First-principles data

Cl + Te system (two neutral atoms in free space), lowest electronic state found, relative to the separated-atom limit / scalar-relativistic PBE0 (remark: not checked against measurements) / interaction energy at a separation of 0.6 Å: 946.0 eV / interaction energy at a separation of 0.7 Å: 565.5 eV / interaction energy at a separation of 0.8 Å: 352.0 eV / interaction energy at a separation of 0.9 Å: 229.9 eV / interaction energy at a separation of 1 Å: 154.5 eV / interaction energy at a separation of 1.1 Å: 105.0 eV
He + Mg system (two neutral atoms in free space), lowest electronic state found, relative to the separated-atom limit / scalar-relativistic Hartree-Fock (remark: not checked against measurements) / interaction energy at a separation of 0.25 Å: 395.2 eV / interaction energy at a separation of 0.3 Å: 272.9 eV / interaction energy at a separation of 0.35 Å: 200.1 eV / interaction energy at a separation of 0.4 Å: 154.2 eV / interaction energy at a separation of 0.45 Å: 123.1 eV / interaction energy at a separation of 0.5 Å: 99.81 eV
an isolated pair of neutral Ne and Ba atoms, lowest electronic state found, relative to the separate atoms / scalar-relativistic CCSD(T) (remark: not checked against measurements) / interaction energy at a separation of 1.2 Å: 42.03 eV / interaction energy at a separation of 1.3 Å: 29.39 eV / interaction energy at a separation of 1.4 Å: 20.82 eV / interaction energy at a separation of 1.5 Å: 14.77 eV / interaction energy at a separation of 1.6 Å: 10.42 eV / interaction energy at a separation of 1.8 Å: 5.071 eV
Sr + Zr system (two neutral atoms in free space), lowest electronic state found, relative to the separated-atom limit / scalar-relativistic MP2 (remark: not checked against measurements) / interaction energy at a separation of 0.3 Å: 9495.0 eV / interaction energy at a separation of 0.6 Å: 1264.7 eV / interaction energy at a separation of 0.7 Å: 756.0 eV / interaction energy at a separation of 0.8 Å: 480.3 eV / interaction energy at a separation of 0.9 Å: 312.5 eV / interaction energy at a separation of 1 Å: 205.3 eV
an isolated pair of neutral He and La atoms, lowest electronic state found, relative to the separate atoms / scalar-relativistic CCSD(T) (remark: not checked against measurements) / interaction energy at a separation of 1.4 Å: 7.298 eV / interaction energy at a separation of 1.5 Å: 5.062 eV / interaction energy at a separation of 1.6 Å: 3.485 eV / interaction energy at a separation of 1.8 Å: 1.644 eV / interaction energy at a separation of 2 Å: 0.815 eV / interaction energy at a separation of 2.2 Å: 0.463 eV
Rb + Sr system (two neutral atoms in free space), lowest electronic state found, relative to the separated-atom limit / scalar-relativistic Hartree-Fock (remark: not checked against measurements) / interaction energy at a separation of 3.5 Å: 0.718 eV / interaction energy at a separation of 3.75 Å: 0.427 eV / interaction energy at a separation of 4 Å: 0.234 eV
Pt + Pb system (two neutral atoms in free space), lowest electronic state found, relative to the separated-atom limit / scalar-relativistic Hartree-Fock (remark: not checked against measurements; lacks spin-orbit coupling, which matters here) / interaction energy at a separation of 1.2 Å: 165.3 eV / interaction energy at a separation of 1.3 Å: 108.5 eV / interaction energy at a separation of 1.4 Å: 71.40 eV / interaction energy at a separation of 1.5 Å: 46.43 eV / interaction energy at a separation of 1.6 Å: 29.84 eV / interaction energy at a separation of 1.8 Å: 11.24 eV
Rb + Sn system (two neutral atoms in free space), lowest electronic state found, relative to the separated-atom limit / scalar-relativistic LDA (remark: not checked against measurements) / interaction energy at a separation of 0.3 Å: 10884.3 eV / interaction energy at a separation of 0.35 Å: 7439.4 eV / interaction energy at a separation of 0.4 Å: 5204.0 eV / interaction energy at a separation of 0.45 Å: 3674.5 eV / interaction energy at a separation of 0.5 Å: 2680.8 eV / interaction energy at a separation of 0.6 Å: 1540.7 eV
Cr + Rh system (two neutral atoms in free space), lowest electronic state found, relative to the separated-atom limit / scalar-relativistic LDA (remark: not checked against measurements) / interaction energy at a separation of 0.25 Å: 10967.5 eV / interaction energy at a separation of 0.3 Å: 7127.3 eV / interaction energy at a separation of 0.35 Å: 4771.3 eV / interaction energy at a separation of 0.4 Å: 3326.4 eV / interaction energy at a separation of 0.45 Å: 2382.1 eV / interaction energy at a separation of 0.5 Å: 1748.6 eV
an isolated pair of neutral Mg and Ti atoms, lowest electronic state found, relative to the separate atoms / scalar-relativistic ωB97M-V (remark: not checked against measurements) / interaction energy at a separation of 1.6 Å: 7.901 eV / interaction energy at a separation of 1.8 Å: 4.497 eV / interaction energy at a separation of 2 Å: 2.540 eV / interaction energy at a separation of 2.2 Å: 1.373 eV / interaction energy at a separation of 2.4 Å: 0.730 eV / interaction energy at a separation of 2.6 Å: 0.417 eV
Mg + Sr system (two neutral atoms in free space), lowest electronic state found, relative to the separated-atom limit / scalar-relativistic LDA (remark: not checked against measurements) / interaction energy at a separation of 0.2 Å: 8649.0 eV / interaction energy at a separation of 0.25 Å: 5396.1 eV / interaction energy at a separation of 0.3 Å: 3520.1 eV / interaction energy at a separation of 0.35 Å: 2401.1 eV / interaction energy at a separation of 0.4 Å: 1709.4 eV / interaction energy at a separation of 0.45 Å: 1261.6 eV
Rh + La system (two neutral atoms in free space), lowest electronic state found, relative to the separated-atom limit / scalar-relativistic Hartree-Fock (remark: not checked against measurements) / interaction energy at a separation of 0.35 Å: 9267.8 eV / interaction energy at a separation of 0.4 Å: 6431.3 eV / interaction energy at a separation of 0.45 Å: 4644.1 eV / interaction energy at a separation of 0.5 Å: 3430.4 eV / interaction energy at a separation of 0.6 Å: 1924.4 eV / interaction energy at a separation of 0.7 Å: 1113.6 eV
Ti + Kr system (two neutral atoms in free space), lowest electronic state found, relative to the separated-atom limit / scalar-relativistic LDA (remark: not checked against measurements) / interaction energy at a separation of 0.25 Å: 8454.5 eV / interaction energy at a separation of 0.3 Å: 5533.4 eV / interaction energy at a separation of 0.35 Å: 3843.2 eV / interaction energy at a separation of 0.4 Å: 2656.0 eV / interaction energy at a separation of 0.45 Å: 1864.8 eV / interaction energy at a separation of 0.5 Å: 1351.9 eV
N + I system (two neutral atoms in free space), lowest electronic state found, relative to the separated-atom limit / scalar-relativistic CCSD(T) (remark: not checked against measurements) / interaction energy at a separation of 0.7 Å: 268.1 eV / interaction energy at a separation of 0.8 Å: 170.0 eV / interaction energy at a separation of 0.9 Å: 110.9 eV / interaction energy at a separation of 1 Å: 70.02 eV / interaction energy at a separation of 1.1 Å: 42.72 eV / interaction energy at a separation of 1.2 Å: 25.06 eV
K + Rb system (two neutral atoms in free space), lowest electronic state found, relative to the separated-atom limit / scalar-relativistic ωB97M-V (remark: not checked against measurements) / interaction energy at a separation of 1.2 Å: 72.13 eV / interaction energy at a separation of 1.3 Å: 51.74 eV / interaction energy at a separation of 1.4 Å: 37.39 eV / interaction energy at a separation of 1.5 Å: 27.18 eV / interaction energy at a separation of 1.6 Å: 19.79 eV / interaction energy at a separation of 1.8 Å: 10.43 eV
Co + Tc system (two neutral atoms in free space), lowest electronic state found, relative to the separated-atom limit / scalar-relativistic LDA (remark: not checked against measurements) / interaction energy at a separation of 1.2 Å: 30.65 eV / interaction energy at a separation of 1.3 Å: 15.35 eV / interaction energy at a separation of 1.4 Å: 6.476 eV / interaction energy at a separation of 1.5 Å: 1.494 eV / interaction energy at a separation of 1.6 Å: -1.426 eV / interaction energy at a separation of 1.8 Å: -4.032 eV